DFT results

With DFT (r2SCAN), we obtain for Ba₇In₃N₂ [Cmmm] a Ba–N nearest-neighbor distance of 2.48 Å, a closest In–In contact distance of 3.37 Å and a Ba–In nearest-neighbor distance of 3.72 Å. With DFT (r2SCAN), we obtain for Ni₂RuIr₂ [Immm] an average volume per atom of 12.8 Å³/atom.